Calculated properties

BEEF-vdW run on Zr4Ti3N7 [P-1] finished: density of states within about 0.4 eV of the Fermi level = 0.394 states/eV per atom
r2SCAN meta-GGA run on YbZnPb, (10-10)-cut slab, thickness ≈ 8 Å, Cd substituted for the outermost Zn finished: work function = 4.23 eV
r2SCAN+D3(BJ)-ATM run on TiNbWAl [P4mm] finished: volume = 16.3 Å³ per atom
CAM-B3LYP run on AlIn5P2As3Sb [Pm] (remark: doubtful: it includes the strain energy of another functional's geometry) finished: energy of mixing from In6P2As3Sb and Al6P2As3Sb in the Pmm2 structure = 8.539 meV/atom
DFT (PBEsol) run on ordered K0.4Li0.6I [C2/m], V_Li[0] (6-fold site), 30-atom supercell (remark: doubtful: the moment doesn't fit the electron count, so bands are partly filled on this k-mesh) finished: net spin moment of the cell = 0.745 μB, largest spin moment on one atom = 0.071 μB
r2SCAN-L run on LaCuPdSb2 [Cmme], Bi_Sb (4-fold site), 1 out of 12 finished: density of states within about 0.4 eV of the Fermi level = 0.411 states/eV per atom
DFT (PBEsol) run on Ti3CrRu4 [P4/mmm] finished: net magnetic moment = 0.23 μB per atom
DFT-LDA run on FeNi7 [P-6m2] finished: density of states within about 0.4 eV of the Fermi level = 1.503 states/eV per atom, spin polarisation near the Fermi level = -53.33 %, largest spin moment on one atom = 2.186 μB
LAK run on FePd2Al4 [R-3m] finished: density of states within about 0.4 eV of the Fermi level = 0.396 states/eV per atom
DFT-LDA run on CaAsP2 [P-1], neutral Ca vacancy, 32-atom cell, from the pure elements (remark: doubtful: it includes the strain energy of another functional's geometry) finished: formation energy = 4.11 eV
DFT (PBEsol) run on SrNb2O6 [C2/m] finished: shear modulus (Hill average) = 46.12 GPa, Young's modulus (Hill average) = 119.2 GPa, highest zone-centre vibration of the computed cell = 846.6 cm⁻¹, Poisson's ratio (Hill average) = 0.292, longitudinal speed of sound in a polycrystal = 5.790 km/s, transverse speed of sound in a polycrystal = 3.138 km/s
r2SCAN+D3(BJ)-ATM run on K2NaSbCl6 [R3], Ra_K (site 2 of 2), 1 out of 8 finished: substitution energy = -0.53 eV